{"compound": "cadmium(II) selenide (CdSe)", "space_group": "P63mc", "system": "wurtzite structure", "method": "RPBE", "lattice constant a [Å]": 4.446, "lattice constant c [Å]": 7.255}